With TASK, we obtain for interstitial C near the interface of nitrided SiO2 on 4H-SiC(11-20) (0.1 Å into the amorphous SiO2 from interface 2, bonded to 1 H + 1 N + 1 Si at charge +2, bonded to 1 O + 2 Si at charge -2) (remark: one site in one model; the defect moves or rebonds away from this site; the same calculation in HSE06 missed its lab check) a defect effective U parameter centered on charge state +1 of -0.09 eV.